{"compound": "DyNiIn2", "space_group": "Cmcm", "system": "(010) surface, 10.2 Å film", "method": "PBEsol", "DOS within ~0.2 eV of EF [states/eV per atom]": 2.189, "spin polarisation of the electronic states near the Fermi level [%]": -75.90, "highest spin magnetic moment among all atomic sites [μ_B]": 4.658}
{"compound": "CdSn4Se5", "space_group": "I4/mmm", "system": "(001) surface, 14.7 Å film", "method": "SCAN+rVV10", "DOS within ~0.2 eV of EF [states/eV per atom]": 0.114}
{"compound": "tetragonal Ba₂Zn", "space_group": "I4/mcm", "method": "optPBE-vdW", "DOS within ~0.2 eV of EF [states/eV per atom]": 1.125}
{"compound": "Hf6AlAs2", "space_group": "P-62m", "system": "(10-10) surface, 6.3 Å film", "method": "r²SCAN+SOC", "DOS within ~0.2 eV of EF [states/eV per atom]": 1.060}
{"compound": "(1 0 1) tetragonal Rh₂In₂Sn surface", "space_group": "P4/mbm", "system": "11.4 Å film", "method": "HSE06", "DOS within ~0.2 eV of EF [states/eV per atom]": 0.359}
{"compound": "tetragonal CaMg₂Cu₂", "space_group": "I4/mmm", "method": "r²SCAN+D3(BJ)-ATM", "DOS within ~0.2 eV of EF [states/eV per atom]": 0.448}
{"compound": "monoclinic RhCuSe₄", "space_group": "P2/m", "method": "LDA", "DOS within ~0.2 eV of EF [states/eV per atom]": 0.245}
{"compound": "LaYAg2", "space_group": "Fm-3m", "system": "(110) surface, 10.4 Å film", "method": "r²SCAN+SOC", "DOS within ~0.2 eV of EF [states/eV per atom]": 0.950}
{"compound": "La₃Ga₂Ge₄", "system": "slab model of the (001) surface, about 8 Å thick (on the ordered crystal's own axes), with Sn for the outermost Ga", "method": "HISS+SOC", "DOS within ~0.2 eV of EF [states/eV per atom]": 0.281}
{"compound": "(1 1 0) tetragonal Fe₅Co₂Pt₂Ni surface", "space_group": "P4mm", "system": "5.7 Å film", "method": "HSE06", "remark": "doubtful", "DOS within ~0.2 eV of EF [states/eV per atom]": 0.226, "spin polarisation of the electronic states near the Fermi level [%]": 19.58}
{"compound": "(1 1 0) orthorhombic HfGe surface", "space_group": "Cmcm", "system": "10.4 Å film", "method": "PBEsol", "DOS within ~0.2 eV of EF [states/eV per atom]": 0.659}
{"compound": "Hf₄InC₂Sb", "system": "slab model of the (112̄0) surface, about 8 Å thick (on the ordered crystal's own axes), with P for the outermost Sb", "method": "PBEsol", "DOS within ~0.2 eV of EF [states/eV per atom]": 0.528}